Simulation summary

According to r2SCAN+rVV10, a surface Hf atom (bonded to 6 O, and to Cl of the adsorbate; 1.6 Å below the adsorbate-free surface's top heavy atom; one of 2 alike) beside the adsorbed product of the step O-H* + Si(nPr)Cl3 → O-Si(nPr)Cl2* + HCl on hydroxylated monoclinic HfO2(-111), with 2.3 terminal OH and 2.3 bridging OH per nm² (coverage 0.76 per nm²) (remark: the product may have lower forms) has a d_min(Hf–O) of 2.00 Å, a longest Hf-O bond distance of 2.30 Å and a substrate–adsorbate bond distance d(Hf–Cl) of 2.61 Å.